Relaxed structures from a DFT study of these cases:
- a Si vacancy with added H near the interface of Si4O5N2 on Si(001)
- a Si vacancy near the interface of Si4O5N2 on Si(001)

They can include metastable forms and reference structures, such as a clean host or a free molecule. Learned potentials proposed many of the starting structures, and made any amorphous part.

A periodic cell (H7N22O54Si153, charge -2, net moment 1 μB), relaxed in r2SCAN:
236
Lattice="11.5491 0 0 0 11.5491 0 -0.5436 -0.5228 28.8671" pbc="T T T"
O 10.928 7.285 0.159
O 0.404 11.33 0.29
O 3.312 11.301 0.313
Si 10.309 11.404 0.501
Si 2.209 3.545 0.648
Si 9.318 3.829 0.566
O 5.165 6.009 0.592
Si 4.583 7.519 0.649
Si 4.955 11.239 0.627
Si 5.209 3.272 0.83
Si 9.484 7.434 1.006
Si 2.284 7.567 1.015
Si 1.854 11.331 1.115
Si 9.568 1.772 1.81
O 5.569 8.061 1.825
Si 5.481 5.222 2.045
Si 1.8 5.505 2.022
Si 9.557 9.564 1.964
Si 5.489 1.442 2.135
Si 1.844 1.808 2.22
Si 9.387 5.498 2.228
Si 5.54 9.648 2.29
Si 1.822 9.404 2.374
Si 7.587 1.696 3.266
Si 11.362 1.835 3.406
Si 11.41 5.536 3.432
Si 7.401 5.577 3.43
Si 7.619 9.628 3.397
Si 3.652 5.536 3.512
Si 11.344 9.434 3.515
Si 3.695 1.702 3.631
Si 3.689 9.542 3.74
Si 7.499 7.585 4.718
Si 7.5 3.614 4.75
Si 11.355 7.477 4.817
Si 11.363 11.427 4.784
Si 7.578 11.458 4.824
Si 3.693 3.659 4.923
Si 11.383 3.674 4.857
Si 3.695 7.491 4.881
Si 3.634 11.424 5.053
Si 9.411 7.508 6.149
Si 5.635 3.638 6.227
Si 1.738 3.652 6.25
Si 9.43 3.653 6.171
Si 1.729 7.511 6.197
Si 5.634 7.53 6.196
Si 5.647 11.398 6.227
Si 9.475 11.415 6.193
Si 1.661 11.41 6.263
Si 9.415 5.587 7.532
Si 9.441 9.461 7.523
Si 1.712 1.749 7.635
Si 5.609 1.732 7.609
Si 9.464 1.745 7.592
Si 1.732 5.601 7.586
Si 5.637 5.595 7.559
Si 1.699 9.452 7.551
Si 5.603 9.458 7.566
Si 7.53 1.733 8.943
Si 3.682 5.608 8.925
Si 7.534 5.608 8.938
Si 11.336 5.589 8.93
Si 3.632 9.469 8.894
Si 7.532 9.478 8.916
Si 11.349 9.46 8.93
Si 3.661 1.705 8.951
Si 11.367 1.697 9.01
Si 7.504 -0.167 10.331
Si 3.663 3.646 10.266
Si 11.341 3.643 10.295
Si 7.497 3.663 10.265
Si 11.332 7.549 10.274
Si 3.647 7.563 10.27
Si 7.497 7.557 10.26
Si 3.662 11.338 10.337
Si -0.121 11.307 10.424
Si 1.732 3.548 11.623
Si 9.4 3.632 11.623
Si 5.58 3.687 11.63
Si 1.697 7.492 11.641
Si 9.412 7.61 11.628
Si 5.578 7.755 11.606
Si 9.433 -0.171 11.693
Si 5.572 11.334 11.702
Si 1.845 11.212 11.863
Si 9.408 5.614 12.841
Si 5.502 5.747 12.775
Si 1.683 5.494 12.891
Si 5.526 1.757 13.008
Si 1.769 1.687 13.112
Si 9.421 1.754 13.067
Si 9.336 9.497 13.093
Si 5.287 9.542 13.204
Si 1.875 9.195 13.291
Si 7.435 5.807 14.05
Si 11.276 5.43 14.226
Si 3.622 5.776 14.188
Si 7.441 1.742 14.377
Si -0.242 9.405 14.375
Si -0.201 1.689 14.455
Si 3.688 1.849 14.505
Si 7.377 9.665 14.458
Si 3.057 7.893 15.092
Si 7.268 3.885 15.288
Si 11.226 7.363 15.504
Si 7.386 7.612 15.58
Si 3.807 -0.181 15.668
Si 3.562 3.934 15.681
Si -0.167 -0.263 15.824
Si 11.244 3.622 15.829
H 4.085 8.748 15.751
Si 7.575 -0.003 16.041
Si 9.016 3.878 16.744
Si 5.552 4.485 16.802
Si 1.573 6.979 16.78
Si 9.329 7.097 16.765
Si 1.845 0.216 16.927
H 1.665 1.71 16.977
Si 1.669 4.46 17.014
Si 5.76 6.817 17.058
Si 5.509 0.021 17.261
Si 9.664 -0.022 17.445
N 9.218 5.442 17.428
O 8.265 2.788 17.795
O 1.41 7.935 18.131
O 5.357 10.172 18.213
O 5.977 3.969 18.345
N 9.726 7.659 18.397
O 10.215 1.14 18.521
N 5.651 1.364 18.465
O 1.989 3.805 18.513
O 6.465 6.88 18.541
O 9.446 10.274 18.471
Si 6.863 2.632 18.615
Si 9.699 6.032 18.93
Si 1.852 -0.006 19.271
O 11.136 5.474 19.435
Si 9.383 8.969 19.41
Si 4.429 9.985 19.542
N 3.548 -0.068 19.645
Si 1.814 8.424 19.603
O 3.426 8.702 19.562
Si 4.535 1.347 19.793
N 1.045 1.545 19.892
Si 7.203 7.075 19.947
Si 10.873 1.356 19.999
Si 1.928 3.09 19.973
N 1.184 10.034 19.989
O 7.372 2.385 20.136
N 7.815 8.695 20.058
N 8.539 5.945 20.167
N 3.48 2.573 20.556
O 1.356 7.148 20.602
O 10.39 9.056 20.743
O 7.548 -0.261 20.84
Si 0.467 5.744 20.774
O 5.409 9.736 20.817
O 10.639 0.038 20.91
O 10.142 2.525 20.878
O 1.342 4.341 20.946
H 6.186 6.861 20.979
Si 7.009 9.781 21.082
Si -0.075 10.226 21.135
Si 7.025 1.231 21.242
N 5.346 1.19 21.37
Si 9.066 5.664 21.751
N 10.797 5.894 22.029
H 2.835 0.609 22.09
Si 3.851 1.664 22.061
Si 9.263 2.684 22.25
O 8.669 4.183 22.265
O 7.988 1.693 22.465
O 8.148 6.715 22.589
O 7.305 9.295 22.625
O 0.571 10.375 22.643
Si 7.252 7.834 23.32
O 5.669 7.416 23.376
O 10.196 2.432 23.544
O 3.942 2.077 23.65
H 1.337 4.793 23.706
Si 10.997 6.172 23.714
O 10.82 7.755 24.071
Si 1.031 10.891 24.132
H 7.102 4.395 24.324
N 0.892 5.469 24.313
O 3.249 8.082 24.335
O 2.538 -0.066 24.363
O 9.688 5.547 24.471
O 0.076 0.548 24.621
Si 4.73 7.507 24.689
Si 3.596 1.052 24.903
Si 10.506 1.666 24.924
N 7.855 7.76 24.928
N 0.901 9.489 25.111
N 7.137 4.957 25.164
Si 8.411 6.097 25.311
Si 10.928 8.763 25.341
O 4.93 0.282 25.416
O 4.622 6.021 25.374
O 9.808 9.919 25.436
Si 2.215 8.504 25.536
O 9.228 0.923 25.594
N 5.393 8.616 25.825
O 11.016 2.786 25.965
Si 1.372 5.552 25.967
Si 7.074 8.833 26.041
N 7.285 10.556 26.024
O 3.045 1.952 26.135
Si 5.759 5.139 26.164
O 1.832 7.082 26.221
Si 8.914 11.021 26.24
O 2.502 4.475 26.4
O 2.976 9.384 26.646
Si 5.94 -0.081 26.652
O 10.906 7.919 26.719
N 5.118 3.669 26.792
N 8.888 6.163 26.939
Si 3.422 3.285 27.015
N 0.021 5.256 27.001
Si 4.465 9.096 27.175
O 6.503 1.294 27.304
Si -0.379 3.613 27.338
O 6.314 6.03 27.415
Si 10.478 6.514 27.422
O 7.465 8.381 27.559
O 9.236 11.014 27.833
Si 6.094 2.749 27.933
N 5.111 10.534 27.879
Si 7.645 6.793 27.95
O 0.745 2.829 28.182
O 4.377 7.874 28.212
O 9.908 3.588 28.315
O 7.453 3.441 28.467
H 1.226 7.284 28.524
N 3.207 2.98 28.727

A periodic cell (H7N22O54Si153, charge -2, net moment 1 μB), relaxed in r2SCAN:
236
Lattice="11.5491 0 0 0 11.5491 0 -0.5436 -0.5228 28.8671" pbc="T T T"
O 10.906 7.295 0.16
O 3.289 11.323 0.314
O 0.386 11.354 0.295
Si 10.291 11.421 0.502
Si 9.294 3.841 0.573
O 5.129 6.024 0.589
Si 4.932 11.25 0.627
Si 2.188 3.558 0.658
Si 4.557 7.537 0.651
Si 5.188 3.281 0.834
Si 9.463 7.45 1.008
Si 2.259 7.591 1.022
Si 1.835 11.354 1.123
Si 9.548 1.789 1.816
O 5.546 8.077 1.826
Si 5.456 5.239 2.04
Si 1.778 5.525 2.027
Si 9.538 9.584 1.965
Si 5.468 1.453 2.138
Si 1.823 1.828 2.238
Si 9.365 5.518 2.229
Si 5.518 9.665 2.291
Si 1.802 9.428 2.385
Si 7.564 1.721 3.268
Si 11.336 1.861 3.422
Si 7.373 5.609 3.417
Si 11.386 5.561 3.437
Si 7.599 9.655 3.397
Si 3.635 5.56 3.513
Si 11.322 9.461 3.524
Si 3.68 1.725 3.641
Si 3.673 9.568 3.747
Si 7.469 3.652 4.735
Si 7.477 7.612 4.714
Si 7.561 -0.063 4.829
Si 11.333 7.504 4.824
Si 11.339 11.453 4.8
Si 3.677 3.688 4.928
Si 11.35 3.708 4.872
Si 3.679 7.514 4.885
Si 3.621 11.449 5.064
Si 9.449 -0.099 6.212
Si 1.719 3.69 6.248
Si 5.625 3.68 6.229
Si 9.375 3.707 6.169
Si 1.713 7.541 6.199
Si 9.382 7.539 6.151
Si 5.62 7.562 6.199
Si 5.636 11.431 6.238
Si 1.646 -0.109 6.271
Si 9.409 9.484 7.533
Si 1.694 1.792 7.628
Si 5.602 1.776 7.61
Si 9.416 1.807 7.586
Si 1.719 5.636 7.592
Si 5.626 5.633 7.571
Si 9.377 5.633 7.551
Si 1.685 9.479 7.554
Si 5.589 9.487 7.572
Si 3.654 1.765 8.935
Si 11.315 5.631 8.925
Si 3.674 5.656 8.934
Si 3.623 9.505 8.897
Si 7.503 9.496 8.944
Si 11.325 9.488 8.918
Si 7.503 1.764 8.978
Si 11.326 1.786 8.969
Si 7.501 5.667 8.985
Si 11.348 -0.151 10.32
Si 3.623 -0.148 10.302
Si -0.191 3.704 10.308
Si 3.665 3.696 10.272
Si 7.5 3.706 10.293
Si 3.624 7.607 10.289
Si 11.326 7.575 10.271
Si 7.473 -0.158 10.366
Si 7.443 7.613 10.352
Si 5.577 3.748 11.647
Si 9.421 3.651 11.636
Si 1.681 7.614 11.65
Si 9.42 7.626 11.643
Si 5.51 -0.154 11.714
Si 9.43 -0.176 11.696
Si 1.758 3.661 11.661
Si 5.491 7.818 11.723
Si 1.726 11.324 11.697
Si 1.731 5.624 12.949
Si 9.454 5.628 12.859
Si 5.504 5.778 12.854
Si 5.551 1.806 13.005
Si 1.767 1.726 13.055
Si 9.445 1.749 13.058
Si 2.011 9.445 13.098
Si 9.428 9.49 13.124
Si 5.266 9.692 13.347
Si 7.483 5.795 14.061
Si -0.225 5.436 14.254
Si 3.664 5.723 14.322
Si -0.057 9.412 14.31
Si -0.167 1.672 14.436
Si 7.477 1.72 14.372
Si 3.696 1.793 14.459
Si 7.452 9.657 14.489
Si 7.319 3.852 15.279
Si -0.119 7.379 15.509
Si 3.939 -0.255 15.605
Si 7.493 7.583 15.603
H 3.651 8.812 15.639
Si 3.593 3.819 15.723
Si -0.276 3.58 15.818
Si -0.102 11.26 15.794
Si 3.704 7.371 16.042
Si 7.653 -0.021 16.054
Si 9.064 3.857 16.737
Si 9.479 7.095 16.748
Si 5.617 4.418 16.799
Si 1.927 0.066 16.903
H 1.923 1.572 16.969
Si 1.627 6.804 16.97
Si 5.784 6.754 16.981
Si 1.675 4.334 17.052
Si 5.59 -0.026 17.266
Si 9.73 -0.058 17.433
N 9.296 5.43 17.399
O 8.317 2.772 17.799
O 5.379 10.119 18.195
O 1.317 7.791 18.267
O 6.036 3.934 18.357
N 9.778 7.631 18.403
O 10.259 1.109 18.51
N 5.68 1.326 18.458
O 1.993 3.683 18.542
O 6.294 6.931 18.543
O 9.498 10.24 18.463
Si 6.912 2.59 18.613
Si 9.717 6.006 18.926
Si 1.876 -0.083 19.279
Si 9.406 8.936 19.404
O 11.144 5.441 19.462
O 3.421 8.654 19.533
Si 4.443 9.927 19.521
N 3.578 -0.119 19.634
Si 1.813 8.355 19.683
Si 4.561 1.299 19.794
N 1.069 1.457 19.907
Si 7.165 7.05 19.892
Si 10.893 1.305 20
Si 1.936 3.009 20.011
N 7.822 8.656 20.012
N 1.202 9.977 20.035
O 7.421 2.322 20.127
N 8.512 5.916 20.125
N 3.496 2.508 20.577
O 1.383 7.085 20.709
O 7.566 -0.316 20.816
Si 0.466 5.685 20.812
O 10.388 9.019 20.758
O 5.419 9.676 20.796
O 10.624 -0.009 20.902
O 10.18 2.486 20.878
O 1.334 4.269 20.967
H 6.193 6.835 20.967
Si 7.021 9.729 21.053
Si 7.06 1.175 21.235
Si -0.081 10.19 21.155
N 5.382 1.146 21.366
Si 9.034 5.628 21.721
N 10.767 5.852 22.033
H 2.907 0.51 22.1
Si 3.885 1.599 22.069
Si 9.28 2.652 22.238
O 8.651 4.138 22.221
O 8.027 1.632 22.455
O 8.119 6.663 22.579
O 7.315 9.249 22.595
O 0.551 10.367 22.661
Si 7.237 7.797 23.307
O 5.647 7.405 23.371
O 10.201 2.437 23.547
O 3.944 2.046 23.648
H 1.288 4.751 23.729
Si 10.964 6.151 23.715
O 10.795 7.738 24.068
Si 1.013 10.883 24.149
H 7.077 4.377 24.337
N 0.865 5.457 24.316
O 3.229 8.077 24.335
O 2.519 -0.075 24.377
O 9.66 5.525 24.477
O 0.062 0.545 24.634
Si 4.712 7.502 24.687
Si 3.583 1.041 24.912
Si 10.493 1.665 24.93
N 7.835 7.744 24.918
N 0.879 9.476 25.117
N 7.113 4.946 25.172
Si 8.388 6.083 25.317
Si 10.905 8.75 25.336
O 4.916 0.272 25.422
O 4.602 6.019 25.377
O 9.789 9.912 25.432
Si 2.197 8.496 25.538
O 9.209 0.92 25.585
N 5.377 8.616 25.818
O 10.996 2.782 25.976
Si 1.348 5.546 25.97
Si 7.059 8.829 26.028
N 7.27 10.553 26.021
O 3.031 1.949 26.135
Si 5.736 5.138 26.171
O 1.814 7.074 26.222
Si 8.899 11.018 26.237
O 2.477 4.468 26.398
O 2.959 9.382 26.643
Si 5.928 -0.084 26.657
O 10.882 7.911 26.715
N 5.096 3.668 26.797
N 8.867 6.156 26.944
Si 3.401 3.283 27.02
N 0.001 5.254 27.009
Si 4.45 9.098 27.171
O 6.486 1.294 27.307
Si -0.4 3.612 27.348
O 6.293 6.031 27.418
Si 10.455 6.511 27.426
O 7.451 8.381 27.547
O 9.223 11.02 27.829
Si 6.074 2.749 27.938
N 5.093 10.535 27.881
Si 7.624 6.796 27.951
O 0.721 2.83 28.195
O 4.361 7.879 28.209
O 9.884 3.594 28.32
O 7.43 3.446 28.472
H 1.198 7.309 28.532
N 3.184 2.985 28.731

A periodic cell (H7N22O54Si153, charge -1), relaxed in r2SCAN:
236
Lattice="11.5491 0 0 0 11.5491 0 -0.5436 -0.5228 28.8671" pbc="T T T"
O 10.907 7.289 0.16
O 0.387 11.34 0.293
O 3.293 11.313 0.316
Si 10.292 11.412 0.494
Si 9.293 3.837 0.567
O 5.136 6.015 0.585
Si 4.56 7.526 0.647
Si 4.936 11.243 0.624
Si 2.19 3.551 0.654
Si 5.192 3.276 0.827
Si 9.461 7.441 1.002
Si 2.26 7.578 1.014
Si 1.836 11.341 1.117
Si 9.548 1.779 1.805
O 5.544 8.064 1.829
Si 5.459 5.23 2.034
Si 1.778 5.515 2.023
Si 9.538 9.573 1.956
Si 5.471 1.446 2.131
Si 1.824 1.817 2.229
Si 9.365 5.509 2.224
Si 5.52 9.653 2.285
Si 1.803 9.414 2.377
Si 7.569 1.707 3.256
Si 11.336 1.845 3.409
Si 11.385 5.545 3.43
Si 7.374 5.598 3.41
Si 7.601 9.642 3.387
Si 3.636 5.548 3.504
Si 11.321 9.444 3.512
Si 3.682 1.711 3.629
Si 3.674 9.553 3.738
Si 7.473 3.638 4.72
Si 7.479 7.599 4.702
Si 7.565 -0.077 4.816
Si 11.333 7.487 4.813
Si 11.342 11.435 4.785
Si 3.679 3.673 4.915
Si 11.348 3.686 4.86
Si 3.68 7.5 4.875
Si 3.624 11.434 5.051
Si 9.383 7.519 6.139
Si 1.719 3.665 6.23
Si 5.63 3.659 6.209
Si 9.375 3.684 6.158
Si 1.714 7.519 6.186
Si 5.623 7.543 6.185
Si 5.642 11.414 6.222
Si 9.454 11.43 6.197
Si 1.648 11.42 6.253
Si 5.633 5.609 7.548
Si 9.386 5.612 7.539
Si 1.686 9.459 7.535
Si 9.415 9.465 7.515
Si 1.696 1.768 7.611
Si 5.608 1.757 7.592
Si 9.411 1.781 7.574
Si 1.715 5.607 7.571
Si 5.596 9.469 7.553
Si 3.66 1.744 8.909
Si 11.325 1.782 8.945
Si 3.675 5.606 8.896
Si 11.322 5.619 8.919
Si 3.628 9.481 8.871
Si 7.509 9.473 8.927
Si 11.33 9.473 8.902
Si 7.498 1.726 8.972
Si 7.508 5.618 8.962
Si 3.629 7.558 10.226
Si 3.626 -0.168 10.27
Si 11.321 -0.155 10.285
Si -0.186 3.691 10.296
Si 3.672 3.661 10.258
Si 7.508 3.663 10.285
Si 7.5 7.571 10.306
Si 11.346 7.571 10.266
Si 7.457 11.347 10.372
Si 1.708 -0.175 11.636
Si 5.585 3.646 11.634
Si 9.429 3.637 11.625
Si 1.764 3.669 11.643
Si 1.726 7.576 11.629
Si 5.523 7.622 11.617
Si 9.443 7.607 11.644
Si 9.423 -0.176 11.691
Si 5.468 11.288 11.736
Si 9.481 5.608 12.853
Si 5.524 5.654 12.853
Si 1.737 1.744 13.039
Si 5.55 1.712 13.02
Si 1.778 5.612 12.964
Si 1.981 9.489 12.986
Si 9.441 1.745 13.057
Si 9.429 9.489 13.107
Si 5.304 9.39 13.2
Si 7.512 5.757 14.049
Si -0.195 5.454 14.247
Si 3.711 5.734 14.344
Si -0.036 9.421 14.338
Si -0.178 1.714 14.441
Si 7.478 1.701 14.379
Si 3.664 1.85 14.429
Si 7.426 9.585 14.514
Si 7.356 3.83 15.293
H 3.773 10.279 15.274
Si -0.05 7.389 15.515
Si 7.547 7.526 15.608
Si 3.636 3.837 15.734
Si -0.159 -0.256 15.786
Si -0.227 3.629 15.837
Si 3.89 7.603 15.813
Si 3.732 0.06 15.93
Si 7.611 -0.039 16.052
Si 9.103 3.865 16.752
Si 5.659 4.424 16.804
Si 9.543 7.105 16.754
Si 1.819 6.95 16.87
Si 5.792 6.762 16.96
Si 1.713 0.25 17.057
H 1.591 1.741 17.09
Si 1.751 4.412 17.068
Si 5.6 0.007 17.349
N 9.321 5.446 17.396
Si 9.701 -0.045 17.458
O 8.349 2.792 17.826
O 1.436 7.869 18.201
O 5.383 10.144 18.231
O 6.066 3.961 18.37
N 9.802 7.646 18.411
O 10.276 1.111 18.523
N 5.701 1.364 18.49
O 6.297 6.961 18.524
O 9.488 10.246 18.468
Si 6.944 2.624 18.645
O 2.015 3.739 18.563
Si 9.719 6.018 18.933
Si 1.862 -0.027 19.373
Si 9.405 8.943 19.416
O 11.143 5.443 19.461
N 3.578 -0.079 19.641
O 3.44 8.688 19.595
Si 4.447 9.962 19.567
Si 1.83 8.392 19.669
Si 4.567 1.341 19.821
Si 7.154 7.067 19.886
Si 10.886 1.333 20.029
N 1.063 1.514 19.977
Si 1.945 3.063 20.038
N 7.817 8.672 20.016
N 8.506 5.932 20.119
N 1.201 10.005 20.052
O 7.435 2.347 20.157
N 3.504 2.546 20.596
O 1.36 7.122 20.663
O 7.578 -0.289 20.83
Si 0.459 5.719 20.809
O 10.384 9.035 20.766
O 5.432 9.724 20.83
O 10.624 0.008 20.914
O 10.156 2.508 20.889
O 1.346 4.32 20.986
H 6.175 6.846 20.953
Si 7.037 9.752 21.072
Si -0.088 10.202 21.173
Si 7.066 1.196 21.262
N 5.386 1.175 21.383
Si 9.03 5.65 21.721
N 10.763 5.879 22.028
H 2.911 0.54 22.108
Si 3.89 1.63 22.093
O 8.645 4.163 22.229
Si 9.271 2.678 22.259
O 8.021 1.655 22.486
O 8.115 6.69 22.567
O 7.335 9.27 22.609
O 0.547 10.375 22.672
Si 7.24 7.815 23.314
O 5.649 7.429 23.367
O 10.205 2.456 23.555
O 3.947 2.063 23.67
H 1.29 4.763 23.719
Si 10.964 6.164 23.715
O 10.798 7.749 24.07
Si 1.011 10.892 24.161
H 7.078 4.381 24.329
N 0.864 5.464 24.311
O 3.229 8.085 24.335
O 2.518 -0.066 24.376
O 9.658 5.535 24.467
O 0.06 0.554 24.638
Si 4.712 7.51 24.683
Si 3.581 1.043 24.924
Si 10.491 1.674 24.934
N 7.837 7.747 24.922
N 0.88 9.485 25.126
N 7.113 4.947 25.166
Si 8.387 6.084 25.315
Si 10.905 8.757 25.341
O 4.913 0.271 25.427
O 4.603 6.023 25.365
O 9.789 9.919 25.427
Si 2.198 8.501 25.54
O 9.205 0.926 25.583
N 5.378 8.616 25.821
O 10.992 2.788 25.981
Si 1.349 5.55 25.965
Si 7.059 8.829 26.034
N 7.27 10.553 26.021
O 3.026 1.946 26.147
Si 5.734 5.139 26.162
O 1.813 7.078 26.22
Si 8.898 11.022 26.232
O 2.478 4.471 26.395
O 2.961 9.383 26.648
Si 5.93 -0.085 26.658
O 10.878 7.916 26.718
N 5.095 3.669 26.792
N 8.867 6.154 26.942
Si 3.4 3.287 27.019
N 0.003 5.257 27.007
Si 4.452 9.097 27.171
O 6.488 1.294 27.306
Si -0.398 3.618 27.349
O 6.29 6.031 27.412
Si 10.455 6.512 27.423
O 7.451 8.379 27.552
O 9.225 11.02 27.824
Si 6.076 2.75 27.929
Si 7.622 6.792 27.946
N 5.097 10.532 27.883
O 0.724 2.83 28.192
O 4.363 7.879 28.212
O 9.892 3.599 28.329
O 7.433 3.445 28.465
H 1.199 7.3 28.526
N 3.186 2.985 28.732

A periodic cell (H7N22O54Si153, charge -1), relaxed in r2SCAN:
236
Lattice="11.5491 0 0 0 11.5491 0 -0.5436 -0.5228 28.8671" pbc="T T T"
O 10.917 7.302 0.165
O 3.308 11.329 0.32
O 0.4 11.358 0.299
Si 10.305 11.421 0.504
Si 2.201 3.561 0.642
Si 9.304 3.847 0.57
O 5.142 6.034 0.587
Si 4.952 11.26 0.625
Si 4.572 7.547 0.652
Si 5.202 3.289 0.823
Si 9.474 7.457 1.009
Si 2.273 7.603 1.016
Si 1.851 11.36 1.12
Si 9.565 1.796 1.812
O 5.562 8.083 1.831
Si 5.471 5.246 2.033
Si 1.796 5.534 2.01
Si 9.557 9.588 1.968
Si 5.491 1.466 2.135
Si 1.844 1.838 2.227
Si 9.38 5.523 2.228
Si 5.54 9.673 2.287
Si 1.822 9.436 2.384
Si 7.588 1.736 3.268
Si 11.361 1.871 3.408
Si 7.388 5.62 3.412
Si 11.409 5.57 3.421
Si 7.62 9.666 3.397
Si 3.649 5.572 3.501
Si 11.344 9.469 3.521
Si 3.701 1.738 3.63
Si 3.695 9.58 3.742
Si 7.497 3.672 4.736
Si 7.502 7.62 4.709
Si 11.37 -0.083 4.787
Si 7.589 -0.049 4.826
Si 11.362 7.508 4.813
Si 3.701 3.702 4.915
Si 11.388 3.717 4.852
Si 3.701 7.524 4.875
Si 3.647 -0.085 5.054
Si 9.426 3.727 6.15
Si 9.415 7.544 6.139
Si 5.662 -0.1 6.228
Si 9.486 -0.08 6.2
Si 1.749 3.703 6.239
Si 5.643 3.695 6.22
Si 1.739 7.55 6.191
Si 5.643 7.571 6.188
Si 1.673 -0.093 6.26
Si 9.446 5.642 7.546
Si 1.714 9.494 7.538
Si 9.459 9.495 7.505
Si 1.724 1.807 7.619
Si 5.623 1.793 7.602
Si 9.457 1.836 7.565
Si 1.752 5.646 7.587
Si 5.65 5.647 7.564
Si 5.622 9.501 7.552
Si 3.676 1.783 8.934
Si 7.543 1.794 8.943
Si 7.555 5.624 8.937
Si 3.697 5.663 8.934
Si 3.654 9.521 8.873
Si 7.553 9.504 8.898
Si 11.364 9.511 8.911
Si 11.359 1.831 8.959
Si 11.377 5.674 8.957
Si 7.589 7.576 10.24
Si -0.191 -0.115 10.288
Si 3.638 -0.142 10.286
Si 7.536 -0.134 10.296
Si -0.159 3.736 10.323
Si 3.682 3.708 10.282
Si 7.51 3.7 10.307
Si -0.11 7.638 10.317
Si 3.667 7.633 10.272
Si 5.646 7.633 11.54
Si 5.578 -0.138 11.619
Si 9.439 3.667 11.632
Si 9.495 7.627 11.628
Si 1.72 -0.129 11.672
Si 9.453 -0.141 11.682
Si 1.786 3.732 11.685
Si 5.577 3.7 11.677
Si 1.805 7.709 11.753
Si 9.491 5.64 12.853
Si 5.52 5.735 12.878
Si 5.528 1.735 13.034
Si 1.793 5.689 13.002
Si 5.734 9.503 12.975
Si 1.744 1.785 13.056
Si 9.433 1.771 13.058
Si 9.461 9.506 13.085
Si 1.902 9.656 13.199
H 4.462 9.349 13.727
Si 7.518 5.792 14.046
Si -0.199 5.478 14.259
Si -0.192 1.722 14.439
Si 7.46 1.719 14.377
Si 3.705 5.833 14.4
Si -0.125 9.453 14.386
Si 3.641 1.661 14.475
Si 7.559 9.601 14.513
Si 7.312 3.863 15.268
Si -0.108 7.399 15.546
Si 7.502 7.536 15.624
Si 3.598 3.796 15.711
Si 3.6 11.07 15.725
Si -0.238 -0.224 15.816
Si -0.271 3.627 15.824
Si 7.567 -0.041 16.044
Si 3.765 7.712 16.037
Si 9.05 3.855 16.73
Si 5.594 4.427 16.779
Si 9.486 7.084 16.779
Si 1.721 6.904 16.948
Si 1.727 0.096 17.009
H 1.837 1.595 16.999
Si 5.732 6.781 16.994
Si 1.705 4.372 17.053
Si 5.488 -0.147 17.255
N 9.279 5.418 17.415
Si 9.626 -0.052 17.478
O 8.275 2.732 17.736
O 5.356 10.054 18.249
O 6.006 3.898 18.32
O 1.312 7.797 18.283
N 5.595 1.282 18.37
N 9.763 7.616 18.432
O 10.189 1.101 18.544
Si 6.863 2.537 18.545
O 1.963 3.688 18.539
O 6.297 6.891 18.541
O 9.445 10.216 18.47
Si 9.695 5.986 18.95
Si 1.813 -0.095 19.346
Si 9.364 8.918 19.43
O 11.123 5.418 19.471
N 3.529 -0.149 19.617
O 3.386 8.626 19.604
Si 4.402 9.896 19.573
Si 1.777 8.341 19.72
Si 4.513 1.276 19.753
N 1.02 1.46 19.934
Si 7.137 7.018 19.909
Si 10.842 1.306 20.028
O 7.384 2.249 20.047
Si 1.904 3.007 20.009
N 7.78 8.628 20.028
N 8.49 5.892 20.142
N 1.159 9.962 20.079
N 3.465 2.487 20.547
O 1.341 7.071 20.727
O 7.545 -0.345 20.805
Si 0.437 5.667 20.825
O 10.337 9.017 20.785
O 5.385 9.668 20.843
O 10.581 -0.013 20.922
O 10.13 2.493 20.89
O 1.315 4.259 20.974
H 6.154 6.794 20.972
Si 6.993 9.708 21.074
Si 7.03 1.147 21.199
Si -0.131 10.184 21.192
N 5.351 1.122 21.311
Si 9.012 5.617 21.742
Si 3.868 1.582 22.044
N 10.744 5.834 22.045
H 2.884 0.497 22.083
O 8.607 4.134 22.247
Si 9.233 2.648 22.253
O 7.971 1.633 22.424
O 8.108 6.67 22.584
O 7.311 9.25 22.614
O 0.508 10.376 22.687
Si 7.232 7.798 23.325
O 5.643 7.407 23.378
O 3.951 2.029 23.618
O 10.155 2.413 23.553
H 1.292 4.758 23.73
Si 10.96 6.151 23.724
O 10.796 7.74 24.068
Si 1.002 10.893 24.167
H 7.078 4.382 24.342
N 0.865 5.462 24.318
O 3.227 8.088 24.34
O 2.514 -0.072 24.37
O 9.657 5.527 24.485
O 0.063 0.561 24.656
Si 4.707 7.51 24.693
Si 3.586 1.04 24.897
Si 10.481 1.669 24.943
N 7.836 7.745 24.931
N 0.876 9.482 25.128
N 7.112 4.952 25.176
Si 8.388 6.084 25.329
Si 10.904 8.752 25.337
O 4.918 0.273 25.414
O 4.599 6.028 25.386
O 9.789 9.916 25.429
Si 2.197 8.505 25.545
O 9.206 0.923 25.61
N 5.377 8.623 25.822
O 10.982 2.803 25.97
Si 1.354 5.554 25.97
Si 7.058 8.832 26.037
N 7.273 10.554 26.023
O 3.039 1.96 26.113
Si 5.736 5.147 26.173
O 1.817 7.081 26.225
Si 8.901 11.014 26.245
O 2.482 4.474 26.397
Si 5.933 -0.077 26.649
O 10.879 7.915 26.716
O 2.959 9.39 26.651
N 5.103 3.673 26.792
Si 3.409 3.287 27.007
N 0.009 5.262 27.012
N 8.869 6.156 26.955
Si 4.453 9.111 27.172
O 6.493 1.302 27.296
Si -0.393 3.621 27.346
O 6.295 6.037 27.423
Si 10.46 6.515 27.429
O 7.451 8.386 27.557
O 9.228 11.006 27.837
Si 6.086 2.756 27.927
N 5.1 10.547 27.878
Si 7.626 6.801 27.957
O 0.734 2.831 28.18
O 4.373 7.897 28.217
O 9.904 3.603 28.335
O 7.445 3.448 28.465
H 1.212 7.332 28.529
N 3.198 2.984 28.721
